DFT results

Formula, Symmetry, measured, Theory, Remark, Calculated band gap [eV]
monoclinic YTa₃O₉, No. 11, -, hybrid DFT (HSE06), -, 4.93
orthorhombic BeIrSbS₂, No. 29, -, hybrid DFT (HSE06), -, 2.37
tetragonal BaLa₂PtO₅, No. 127, -, hybrid DFT (HSE06), -, 3.66
monoclinic Ag₂In₂TeSe₃, No. 5, -, r2SCAN+rVV10, -, 0.41
orthorhombic SmInS₃, No. 62, -, HSE06+D3, 4f levels left out, 1.78
orthorhombic KLiBaMgP₂, No. 51, -, DFT (r2SCAN), -, 1.29
IrP2, Pbca, "IrP2 (arsenopyrite, P21/c): optical gap = 1.1 eV (single crystal, 295 K, contains 0.24 wt% Sn and 0.006 wt% Cu, optical absorption)", DFT (r2SCAN), -, 1.09
monoclinic MgHgAu₄O₈, No. 13, -, DFT (r2SCAN), -, 1.44
triclinic Lu₄Hf₃O₁₂, No. 2, -, PBE0, -, 6.84
tetragonal MgZn₃Se₄, No. 121, -, hybrid DFT (HSE06), -, 2.74
Ca2OBr2, Ibam, -, G0W0 with spin-orbit coupling, -, 6.16
trigonal Be₁₂Sn₂O₁₅, No. 156, -, hybrid DFT (HSE06), -, 4.26